Compound & Symmetry & Case & Method & Remark & Result \\
\hline
NiSi (nickel monosilicide) & Pnma & free-standing wire, 0.64 nm across and running along [100],, 14 atoms per unit cell, composition Ni₇Si₇ & RPBE on rescaled r²SCAN geometries & this method missed its lab check on elements' work functions; partly reconstructed from the ideal cut & Φ 4.57 eV \\
polar orthorhombic HfO₂ (space group Pca2_1) with 12.5% of the cations replaced by Y and 12.5% by Nb & - & zero stress, single Hf₂₄Y₄Nb₄O₆₄ SQS, homogeneous polarization switching via the tetragonal phase & DFT (PBEsol) & not checked against measurements & ferroelectric switching barrier 48.4 meV per formula unit; energy difference between the reversed and initial states at fixed dopant positions -2.7 meV per formula unit; Ps along c (ΔP/2) 53.9 μC/cm2 \\
4H-SiC & P63mc & Li on Si's site, 4H polytype, quasi-cubic (k) Si site, neutral, 3 unpaired electrons, 1e20 defects/cm³ & PBEsol (partly with r²SCAN force constants) + T-matrix and Boltzmann transport & the same calculation in r2SCAN missed its lab check; leaves out scattering by the defect's spin or reorientation; the change in the bonds probably reaches beyond the atoms calculated; from a small supercell, whose images affect the defect strongly & 300 K lattice thermal conductivity k⊥c 186 W/(m K); lattice thermal conductivity along the c axis at 300 K 164 W/(m K) \\
the gas-phase reaction RuO4 + Si(NH2)(OSiH3)3 → RuO3(OSi(OSiH3)3)(NH2) & - & second reactant: a molecular model of an amino group on oxide; surface modeled: silicon oxynitride & PW6B95-D3(BJ)//ωB97X-D3(BJ) & not checked against measurements; a species has a lower, rearranged form & ΔrH(298 K) 27.1 kJ mol⁻¹ \\
HfO₂ on GaAs(001) with Ga termination & - & O atom (bonded to 4 Hf at 2.08 to 2.31 Å; 2.8 Å into the amorphous HfO2 from the interface) in a stack & r²SCAN ΔSCF on HSE06 geometries & atoms' shifts narrowly missed their lab check; one small model of the interface & O 1s binding energy shift relative to the average inside the amorphous HfO₂ 0.17 eV \\
Al segregant at the N-terminated Cu(111)/WC-type TaN(0001) coincidence interface & - & 1 solute per 0.66 nm², 4:3 surface unit cell match, twist angle 30°, TaN strain -0.6% and -0.6% & r2SCAN meta-GGA & not checked against measurements; an idealized interface, with no sites tried inside the TaN & solute binding energy at the most stable site relative to a substitutional site in bulk Cu, negative if bound -0.68 eV \\
tetragonal (P42/nmc) HfO2 with Mg on 6.25% of the cation sites and compensating vacancies on 3.12% of the O sites & - & clamped to the polar phase's (001) plane at +2% biaxial strain, in its own lowest orientation, one quasi-random Hf30Mg2O62 cell & r²SCAN+rVV10 & the tetragonal cell is distorted, and is tetragonal only on average & V per cation 34.07 Å³; average biaxial film stress σf (compressive negative) 7.9 GPa \\
amorphous InGaZnO4 (cooled at 3 K/ps) & - & Zn atom (bonded to 4 O at 1.99 to 2.14 Å), defect-free, quenched sample 2 & HSE06 on r²SCAN geometries & such values missed their lab check; a learned potential made the glass & ⁶⁷Zn quadrupolar coupling constant C_Q -7.1 MHz \\